DFT results

Formula	Symmetry	System	Method	Computed electronic band gap [eV]
ZnHg2S2Se	#36	constrained to the CdHg2S2Se lattice	DFT-HSE06	0.8
BaHfAsPO8	#8	-	DFT-HSE06	6.5
KAg3CdC6N6	#149	-	DFT-HSE06	3.5
SrCd2As2	P-3m1	-	HSE06@PBE	0.8